r2SCAN+rVV10 gives Ta(NMe2)5 adsorbed on bare monoclinic HfO2(001) (coverage 0.95 per nm², intact) (remark: partly dissociated, with a bond stretched by over 18%; the clean slab may have lower forms; at best metastable, as a reacted form is lower in r2SCAN+rVV10) a largest change in C-H bond length on adsorption of 0.024 Å.